In interstitial in a-Si$_{2}$N$_{2}$O, Fermi level at mid-gap | DD-PBE0 on r2SCAN geometries (remark: not checked against measurements; a learned potential made the glass) | thermodynamically stable charge state 1 e
Ru interstitial in a-La$_{2}$Si$_{2}$O$_{7}$, Fermi level at mid-gap | HSE06 on r2SCAN geometries (remark: not checked against measurements; a learned potential made the glass) | thermodynamically stable charge state 2 e
extra Sb atom in fluorosilicate glass (SiOF) with 7% F, Fermi level at mid-gap | DD-PBE0 on r2SCAN geometries (remark: not checked against measurements; the glass is a bond-switching model) | thermodynamically stable charge state 1 e
Na interstitial in a-TeO$_{2}$, Fermi level at mid-gap | HSE06 on r2SCAN geometries (remark: not checked against measurements; a learned potential made the glass) | thermodynamically stable charge state 1 e
an extra Al atom in amorphous SiO2, Fermi level at mid-gap | r²SCAN (remark: not checked against measurements; a learned potential made the glass) | thermodynamically stable charge state 1 e
interstitial Ru atom in hydrogenated amorphous carbon (a-C:H) containing 36 at.% H, Fermi level at mid-gap | DD-PBE0 on r2SCAN geometries (remark: not checked against measurements; the glass is a bond-switching model) | thermodynamically stable charge state 0.00 e
Al interstitial in a-CaMgSi$_{2}$O$_{6}$, Fermi level at mid-gap | r²SCAN (remark: not checked against measurements; a learned potential made the glass) | thermodynamically stable charge state 3 e
an extra Al atom in hydrogenated amorphous silicon nitride (SiN:H) with 20% H, Fermi level at mid-gap | r2SCAN+rVV10 on r2SCAN geometries (remark: not checked against measurements; the glass is a bond-switching model; the guest binds to a flaw of the glass in some cells) | thermodynamically stable charge state 1 e